RhOF [#59], T = 600 K by r²SCAN+rVV10 -> lattice thermal conductivity κ<sub>L</sub> 25 W/m-K, k<sub>L</sub> (no isotope scattering) 25 W/m-K, κ<sub>lat</sub> (grain size 100 nm) 18 W/m-K, thermal diffusivity of the lattice 7.5 mm²/s, ρc_v 3.37 MJ/(m³ K), heat-capacity-weighted phonon–phonon linewidth in per cent of frequency 1.4
InGaF<sub>6</sub> [#163] by DFT-HSE06 -> optical dielectric constant 2.21, index of refraction (n) 1.49, birefringence 0.017, normal-incidence reflectivity from ε<sub>∞</sub> 0.038, α<sub>el</sub> 6.90 Å³ per formula unit